SiH2ClSH···NH2(SiH3) by B3LYP-D3(BJ) => increase in donor bond length Δr 1.56 pm